Si substituting for Ni at the coincidence interface of NiAl(110) with two sheets of graphene, one solute atom per 1.04 nm², matched at 9:20 surface cells, rotated by 30°, graphene strained by 0.8% and -1.2%
functional: r2SCAN+rVV10
remark: the same calculation in r2SCAN missed its lab check; an idealized interface, with no sites tried inside the graphene; a lower, rearranged form isn't counted
Rice-Wang change in the work of separation per solute atom (negative if embrittling) (solute on the NiAl fracture surface): 0.00 eV
change in the work of separation per area (solute on the NiAl fracture surface): 0.00 J/m²

LiIrIn2 (Fm-3m, no. 225), r2SCAN structure
functional: DFT-PBEsol
mean Fermi velocity: 9.36 ×10⁵ m/s

clean (0001) surface of ruthenium, MoCl5 adsorbed on a full inhibitor layer of acetic acid (bound by AcOH → C2H3O2* + ½ H2; 7.6 per nm²), less one molecule per cell,, 1.57 nm² cell
functional: rev-vdW-DF2//r2SCAN+rVV10
remark: not checked against measurements; the adsorbed precursor is ionized, so this holds only at about one per cell
molecular adsorption energy (negative if bound): -1.49 eV

gas-phase dissociative electron attachment e⁻ + SnMe3(NHtBu) → SnMe3⁻ + NHtBu
functional: PBE0-D3(BJ)//ωB97X-D3(BJ)
remark: not checked against measurements
thermochemical threshold energy at 0 K: 1.44 eV

a-SiO2 (4.1 OH/nm²), reaction O-H* + AlMe2(OiPr) → O-AlMe(OiPr)* + CH4 (AlMe2(OiPr) = isopropoxodimethylaluminium) at a full inhibitor layer of bis(dimethylamino)dimethylsilane (bound by SiMe2(NMe2)2 + H* → SiC4H12N* + C2H7N; 2.1 per nm²), 1.45 nm² cell
functional: r2SCAN+rVV10
remark: one patch of a glass that a learned potential made; the slab has a lower form
reacting H-C distance at the transition state: 1.56 Å
reacting Al-O distance at the transition state: 1.93 Å
reacting O-H distance at the transition state: 1.12 Å
reacting Al-C distance at the transition state: 2.05 Å

NaPt3O4 (Pm-3n, no. 223), r2SCAN structure
functional: HSE06 + Boltzmann transport with a constant relaxation time
remark: the same calculation in r2SCAN missed its lab check on Hall coefficients for a constant mean free path
ordinary weak-field Hall coefficient at 295 K (negative if electron-like): 1.09 ×10⁻¹⁰ m³/C

[VO2Cl(H2O)3](aq) ⇌ [VO2Cl(OH)]⁻(aq) + 2 H2O + H⁺(aq)
functional: r2SCAN-D4/SMD//B3LYP-D4 with no outer waters and a literature proton hydration energy
remark: the same calculation in ωB97M-V/SMD missed its lab check; the method's mean absolute error on like measurements is 4.0 log units
pKa at 25 °C: -6.1

bixbyite In2O3 (Ia-3, no. 206), beryllium substitutional on indium (Be(In)), on the In site with 6 O neighbours at a mean 2.19 Å, net spin 2 μB at charge +1 and 1 μB at charge 0
functional: DFT-HSE06
remark: the same atoms are lower as another defect
mass-weighted displacement ΔQ between the charge states (+1/0): 2.95 amu^½ Å
largest displacement of an atom between the charge states (+1/0): 0.16 Å

AlN(0001) with θ(NH2) = 0.75 and θ(NH3) = 0.25 per top-layer Al atom, reaction N-H* + Mo(cht)(CO)3 → N-Mo(CO)3(cht·H)* (Mo(cht)(CO)3 = tricarbonyl(cycloheptatriene)molybdenum), 1.00 nm² cell, gas at 10 Pa
functional: transition-state theory on HSE06-D3(BJ)//r2SCAN+rVV10
remark: r2SCAN+rVV10 missed its lab check on sticking probabilities; the polar slab has an unscreened field; the product can fall back, so it assumes a further step that takes 1 s; with estimated vibrations
log10 of the net rate per site in s⁻¹, ignoring competing reactions (150 °C): -28.9
log10 of the net rate per site in s⁻¹, ignoring competing reactions (250 °C): -26.0
log10 of the net rate per site in s⁻¹, ignoring competing reactions (350 °C): -24.1
log10 of the net rate per site in s⁻¹, ignoring competing reactions (450 °C): -22.7

short-circuited VN(111)/Pca2_1-ZrO2(001)/VN(111) heterostructure with each electrode terminated by its N plane, 8 cation planes thick, rock-salt VN strained to fit the film, abrupt single-domain model, polarization counted from cubic fluorite
functional: PBEsol on r2SCAN+rVV10 geometries
remark: the same calculation in HSE06 missed its lab check; the electrode is strained by up to 5.0%; an electrode reconstructed
electron barrier (interface that the polarization points away from): 1.77 eV
electron barrier (interface that the polarization points toward): 2.22 eV
hole barrier (interface that the polarization points away from): 2.11 eV
hole barrier (interface that the polarization points toward): 1.66 eV

free-standing brookite TiO2 nanosheet with (001) faces and 6 cation layers, indexed on a 9.2 × 5.4 × 5.1 Å cell, with 2 × (O replaced by 2 F) on each face per 50 Å² cell
functional: PBEsol on r2SCAN+rVV10 geometries
remark: not checked against measurements; these methods wrongly put other TiO2 phases below rutile
energy relative to the bulk rutile (P42/mnm) phase and free HF and H2O at 0 K: -62.8 meV per cation
energy of the crystal that it was cut from relative to the bulk rutile (P42/mnm) phase: -41.9 meV per cation

adsorbate-free monoclinic HfO2(-111), one impact of a neutral 50 eV Ne atom, incident along the normal, aimed at a point 0.1 Å from the highest Hf atom, on a line that passes 1.69 Å from O at the top and 0.10 Å from Hf 0.9 Å below the top, slab at 0 K
functional: r2SCAN molecular dynamics
remark: the pseudopotentials make the closest collision's repulsion too high; one trajectory, not a mean
greatest depth of the Ne (below the host's highest atom, negative above it): -0.22 Å
closest approach of the projectile to any Hf atom: 1.15 Å
closest approach of the projectile to any O atom: 1.78 Å
greatest recoil energy of any of the slab's O atoms: 2.05 eV
greatest recoil energy of any of the slab's Hf atoms: 16.45 eV

the reaction C2H6* → 2 CH3* on Al-terminated RuAl(100)
functional: optB88-vdW//rev-vdW-DF2
remark: the same calculation in rev-vdW-DF2 missed its lab check
activation barrier from the adsorbed reactant: 2.41 eV
energy of the transition state relative to the gas-phase reactant: 2.16 eV

gaseous Ta(OEt), name: ethoxotantalum
functional: r2SCAN-D4//ωB97X-D3(BJ)
remark: not checked against measurements
vertical ionization energy: 6.20 eV
vertical electron affinity: 0.39 eV
adiabatic electron affinity: 0.53 eV
anion vertical detachment energy: 0.58 eV

anatase polymorph of TiO2 with 2 Ga and 1 W incorporated substitutionally at Ti sites for every 8 formula units, lowest arrangement found, stress-free, space group Cm, the ideal anatase cell's axes a ≤ b
functional: DFT (LDA)
remark: the same calculation in PBEsol on the r2SCAN+rVV10 structure missed its lab check
optical permittivity along a: 6.02
optical permittivity along b: 5.93
optical permittivity along c: 5.65

Ni(iPr-dad)2 adsorbed on Ni(111), iPr-dad: 1,4-diisopropyl-1,4-diazabutadiene
functional: optB88-vdW//rev-vdW-DF2
remark: the same calculation in rev-vdW-DF2 missed its lab check
adsorption energy (negative if bound): -2.26 eV
formation energy (against Ni(s), CH4(g), NH3(g) and H2(g)): 13.15 eV

4H hexagonal BiAlO3, stress-free, space group Cmc21
functional: HSE06 on r2SCAN+rVV10 geometries
remark: not checked against measurements; the 4H hexagonal cell's phonons weren't tested
calculated band gap: 4.4 eV

tetragonal P42/nmc HfO2 with Sc substituting 6.25% of the cation sites and charge-compensating vacancies on 1.56% of the O sites, stress-free, one quasi-random Hf30Sc2O63 cell
functional: DFT-HSE06
remark: the same calculation in r2SCAN+rVV10 missed its lab check; functionals disagree widely
mean static permittivity (at fixed strain): 87.3
lowest principal static permittivity (at fixed strain): 18.5
middle principal static permittivity (at fixed strain): 99.2
highest principal static permittivity (at fixed strain): 144.2

m-HfO2(010) with TiN(001) top and bottom electrodes and 3.7 additional O atoms per nm², Hf atom (bonded to 5 O at 1.90 to 2.31 Å; 2.3 Å from the defect's centre; 3.0 Å into the monoclinic HfO2(010) from the electrode's outer plane) at an O vacancy (2.0 Å into the monoclinic HfO2(010) from the electrode's outer plane) in a stack
functional: LAK ΔSCF on r2SCAN geometries
remark: atoms' shifts narrowly missed their lab check; one small model of the interface; a lower structure may be missing; a final state screened by an electron from the metal, up to 1 eV under the poorly screened one; the frozen core made Hf's shifts 21% too large in test molecules
core-level Hf 4f binding-energy shift (relative to the same atom without the defect): -0.11 eV

gas-phase dissociative electron attachment e⁻ + PhCF3 → C7H5F2⁻ (SMILES F[C](F)c1ccccc1) + F, parent molecule: trifluoromethylbenzene
functional: B2GP-PLYP-D3(BJ)//ωB97X-D3(BJ)
remark: not checked against measurements
thermochemical threshold energy at 0 K: 4.00 eV

an extra Ru atom in amorphous InGaZnO4, charge +4, mean over cells
functional: DD-PBE0 on r2SCAN geometries
remark: not checked against measurements; a learned potential made the glass; an electronic state is unsure; a lower path may be missing
barrier to migrate 10 Å from its lowest site: 4.94 eV

magnesium and hafnium co-doped AlN, rocksalt phase, at 8.33% and 8.33% of the cation sites, respectively, stress-free, one quasi-random Al40Mg4Hf4N48 cell
functional: r2SCAN+rVV10
remark: this method missed its lab check
energy relative to the wurtzite phase: 212.2 meV per formula unit

Si, germanium–nitrogen defect pair (Ge(Si)–N(i)), charge -1, C1 symmetry, atom: the defect's N, with 2 Si as neighbours
functional: DFT-r2SCAN
on-site force constant (stiffest axis, with all other atoms held): 62.2 eV/Å²
on-site force constant (middle axis, with all other atoms held): 6.44 eV/Å²
on-site force constant (softest axis, with all other atoms held): 0.74 eV/Å²

amorphous InGaZnO_x (In/Ga/Zn molar ratio 2/1/2), Ga atom (bonded to 4 O; to 5 O without the defect; 2.97 Å from the defect) at interstitial H (charge -1; as H on metal; nearest metals Zn at 1.8 Å, In at 1.8 Å, Zn at 3.0 Å, Ga at 3.0 Å and In at 3.0 Å)
functional: DFT-r2SCAN
remark: such values missed their lab check; a learned potential made the glass; usually not the lowest form at this charge; includes a lasting rearrangement of the glass
quadrupole coupling C_Q of ⁷¹Ga: -15.3 MHz
field-gradient asymmetry η: 0.74

HfSiO4 (I41/amd, no. 141), fluorine substitutional on oxygen (F(O)), charge 0, spin 1/2, about Cs symmetry, nucleus: Si with 4 O at 1.64 to 1.66 Å and 1 Si at 2.66 Å, 2.66 Å from the atom with the most spin
functional: PBEsol on HSE06 geometries
remark: this charge is never the stable one; the isotropic part lacks core polarization
isotropic ²⁹Si hyperfine coupling a: -13.5 MHz
axial ²⁹Si hyperfine coupling b (A∥ = a + 2b): -7.16 MHz

Al (Fm-3m, no. 225), Cu-Ti complex formed by replacing two Al atoms with one Cu and one Ti, 108-site supercell
functional: RPBE on rescaled r2SCAN geometries
remark: the same calculation in r2SCAN missed its lab check on indium's pairs in Cu and Ag; takes r2SCAN's k-mesh correction, which is too large for this functional; may not be converged with the k-mesh
binding energy (of the most stable configuration found, positive if they attract): 0.070 eV

GaN, tin–vacancy defect pair (Sn(Ga)–V(Ga)), net spin 2 μB at charge 0 and 1 μB at charge -1
functional: DD-r2SCAN
transition level above valence band (0/-1): 1.83 eV
transition level below conduction band (0/-1): 1.86 eV

aqueous conversion of [Fe(H2NSO3)(H2O)5]²⁺ (octahedral, sextet, ligand bound by 1 sulfuryl O) to [Fe(H2NSO3)(H2O)5]²⁺ (octahedral, sextet, ligand bound by 1 amide N), ligand, in any protonation state: sulfamate
functional: LC-ωPBE-D3(BJ)/SMD//B3LYP-D4 with no outer waters
remark: not checked against measurements
standard Gibbs energy change at 25 °C: 18.1 kJ/mol

Y,Sc-codoped polar orthorhombic (Pca2_1) ZrO2 with Y on 6.25% and Sc on 6.25% of the cation sites and compensating vacancies on 3.12% of the O sites, stress-free, one quasi-random Zr28Y2Sc2O62 cell, uniform polarization reversal with the polar and spacer layers swapping roles
functional: r2SCAN+rVV10
remark: not checked against measurements; a more distorted form of the stress-free polar phase is lower
switching barrier: 20.1 meV per formula unit
energy of the reversed state relative to the start, with the dopants left in place: 16.6 meV per formula unit
spontaneous polarization (half the charge switched along c): 41.6 μC/cm²

the reaction hfac* + O* → CF3C(O)CC(CF3)O* + OH* on Ir(111), hfac: hexafluoroacetylacetonate
functional: r2SCAN+rVV10//rev-vdW-DF2
remark: the same calculation in rev-vdW-DF2 missed its lab check
activation barrier from the separately adsorbed reactants: 1.37 eV

amorphous InGaZnO4, O atom (bonded to 2 In, 1 Ga and 1 Zn; 3.26 Å from the defect) at an O vacancy holding one H (charge -1; as H on metal; the missing O was bonded to 1 In, 1 Ga and 1 Zn; nearest metals In at 1.6 Å, Ga at 1.7 Å, Zn at 2.5 Å, Zn at 2.7 Å and Ga at 3.7 Å)
functional: HSE06 on r2SCAN geometries
remark: such values missed their lab check; a learned potential made the glass; metals trap two of the electrons, and in HSE06 such forms are almost never as stable as charge +1
quadrupole coupling C_Q of ¹⁷O: 3.85 MHz

TiO2 in the rutile structure with Al on 2 of the Ti sites and 1 O site left vacant in 8 formula units, lowest arrangement found, (101) film strained 50% of the way to the lattice of MoO2, space group P1, the ideal rutile cell's axes
functional: r2SCAN+rVV10
remark: not checked against measurements; undoped rutile TiO2 comes out much too soft; includes local shifts around the defects
mean polar displacement of Ti along a: 0.056 Å
mean polar displacement of Ti along b: 0.057 Å
mean polar displacement of Ti along c: 0.042 Å